DFT results

HfTi2Si6 in C222
functional: PET-OMat-S (machine-learned potential)
K0: 135 GPa

Sn2Se3S in C2
functional: PET-OMat-S+D3(BJ) (machine-learned potential)
remark: doubtful: it relaxed to a cell whose proportions differ from the given one's by over 8%
K0: 19 GPa

In4Ga2P5As in P3m1
functional: PET-OMat-S (machine-learned potential)
K0: 60 GPa

TiSi2C3 in P3m1
functional: PET-OMAD-S (machine-learned potential)
K0: 189 GPa

MgAl2B6 in P6/mmm
functional: hybrid DFT (HSE06)
K0: 190 GPa

W3Nb2MoRu3Ni3 in P-1
functional: DFT (PBEsol)
K0: 277 GPa

MgCdZnTe2Se in C2
functional: hybrid DFT (HSE06)
K0: 44 GPa

CoCu2 in P-62m
functional: PET-OMat-S (machine-learned potential)
K0: 154 GPa

Hf2Mn2Al3 in P6/mmm
functional: PET-OMat-S (machine-learned potential)
remark: not the ground state
K0: 93 GPa

Sr3Ca3CoCu2Al3 in Cm
functional: DFT (PBEsol)
K0: 25 GPa

CdZn3Se3Te in R3m
functional: Stillinger-Weber (force field)
K0: 65 GPa

Li2NaAuO in P4/mmm
functional: DFT (PBEsol)
K0: 47 GPa

Hg6S2TeSe3 in P1
functional: PET-MAD-S 1.6 (machine-learned potential)
K0: 47 GPa

Nb3V3Al2 in I4mm
functional: hybrid DFT (HSE06)
K0: 166 GPa

AgCuHgSnSe4 in I-4
functional: DFT (PBEsol)
K0: 58 GPa

CuAu7Ag2 in C2
functional: PET-OMat-S (machine-learned potential)
K0: 122 GPa

AlB2 in P6/mmm
functional: DFT (PBEsol)
K0: 193 GPa
observed: bulk modulus 170 GPa

Ag3NbSe3Te in R3m
functional: PET-OMAD-S (machine-learned potential)
K0: 25 GPa

Ca2PdIn in P4/mmm
functional: PET-OMat-S (machine-learned potential)
remark: doubtful: it relaxed to a cell whose proportions differ from the given one's by over 8%
K0: 42 GPa

ZnTlAlSe3Te in P1
functional: DFT (PBEsol)
K0: 35 GPa

NaAlP2SeS5 in P1
functional: rVV10
K0: 30 GPa

Nb2Ti2CN2 in Imm2
functional: SevenNet-0 (machine-learned potential)
K0: 237 GPa

SrIn2P2 in R-3m
functional: DFT (PBEsol)
K0: 56 GPa

MgPtCu4 in F-43m
functional: PET-OMAD-S (machine-learned potential)
K0: 148 GPa

In5As3SO2 in Pmm2
functional: SevenNet-l3i5 (machine-learned potential)
K0: 35 GPa

Li2MgZn in Fm-3m
functional: DFT (PBEsol)
K0: 32 GPa

CdHg2S3 in Imm2
functional: DFT (PBEsol)
K0: 61 GPa

antiperovskite Mg3NBi
functional: GAM
K0: 64 GPa

Ga2Al2P3Sb in Cm
functional: DFT (PBEsol)
K0: 75 GPa

NbZn3Pt4 in I4/mmm
functional: DFT (PBEsol)
K0: 213 GPa

HfZrAl4 in F-43m
functional: DFT (PBEsol)
K0: 122 GPa

Eu4SSe2Te in Cmmm
functional: DFT (r2SCAN)
K0: 45 GPa